Calculated properties

[r2SCAN] orthorhombic beryllium iodide (BeI2) [Pna2_1]: shear modulus μ = 11 GPa, Young's modulus = 26 GPa
[Boltzmann equation in the hybrid HSE06] monoclinic Li5NbO5 [C2/m]: HSE06 BTE fraction of phonon thermal conductivity arising from intermode tunneling at 300 K = 23.44 %, ratio of κL along the most conductive direction to that along the least conductive at 300 K (Boltzmann transport, HSE06) = 2.35, HSE06 lattice thermal conductivity along the least conductive direction at 300 K = 2.30 W/m·K, average phonon linewidth as a percentage of frequency at 300 K from a BTE calculation at the HSE06 level = 6.80 %, average lattice thermal conductivity at 300 K from the Boltzmann transport equation (HSE06) = 3.41 W/m·K
[PBEsol] monoclinic La2Si2N4S [P2_1]: heat of formation = -1.5 eV per atom
[r²SCAN, Reuss's bound at 300 K] Cu3In [P63/mmc]: BR (300 K, r2SCAN) = 112.8 GPa
[r²SCAN+rVV10] TlOsOBr4 [C2/m]: shear modulus μ = 24 GPa, Young's modulus = 59 GPa
[r²SCAN+rVV10] orthorhombic Rb2Te2 [Pbam]: shear modulus μ = 11 GPa, Young's modulus = 26 GPa
[r2SCAN] GaVO4 [Cc]: shear modulus μ = 12 GPa, Young's modulus = 30 GPa
[r2SCAN] orthorhombic LiTlPbO4 [Imma]: B0 = 80 GPa
[r2SCAN] Li2MgSc4Ge2Si6O24 [P-1]: shear modulus μ = 54 GPa, Young's modulus = 130 GPa
[PBEsol] trigonal MgSi9C9 [P3m1]: Young's modulus = 397 GPa
[r2SCAN] monoclinic Ca6RuBi2 [P2_1/c]: calculated band-gap energy = 0.0 eV
[HSE06] tetragonal Li2HgSiSe4 [I-42m]: calculated band-gap energy = 2.3 eV
[r2SCAN] tetragonal Cu3GeSe4 [I-42m], (001)-oriented surface: E_vac − EF = 5.5 eV
[r2SCAN] orthorhombic Mn5GeO12 [Cmmm]: heat of formation = -2.0 eV per atom
[HSE06] rhombohedral Al6TeO12 [R-3]: calculated minimum direct band gap = 5.09 eV, calculated band gap including spin-orbit coupling = 5.10 eV, ρ_calc = 4.76 g/cm³, formation energy with respect to competing phases = 52 meV per atom
[r²SCAN+U] hexagonal Cu3Sc2GaO6 [P6_3/mcm]: shear modulus μ = 50 GPa, Young's modulus = 135 GPa
[r²SCAN, with independent particles] rock-salt tin monosulfide [Fm-3m]: 365 nm k value of the film = 3.42, film refractive index at 365 nm = 2.36
[r²SCAN+rVV10] CdTeSe [P213], (100) surface: ionization energy = 5.0 eV
[r2SCAN] hexagonal YZr2B6 [P6/mmm]: ρ_calc = 5.72 g/cm³, formation energy with respect to competing phases = -5 meV per atom, cohesive energy per atom = 6.78 eV per atom, DOS at the Fermi level = 0.16 per eV per atom
[r2SCAN] tetragonal Ta2NbVIr4Ge4 [I-42m], (103)-oriented surface: E_vac − EF = 4.5 eV
[r2SCAN] orthorhombic NdCrGeO5 [Pbam], (201)-oriented surface: surface energy per unit area = 1.4 J/m^2
[HSE06] rhombohedral SrCaSn2O6 [R-3]: calculated band-gap energy = 4.7 eV
[r²SCAN+rVV10] trigonal Dy2Ge6O2Se7 [P-3m1] (remark: 4f levels left out): calculated minimum direct band gap = 0.34 eV
[r²SCAN, from the optical spectrum] tetragonal Ba3Ta5O15 [P4/mbm]: intraband plasma energy ħω_p = 2.24 eV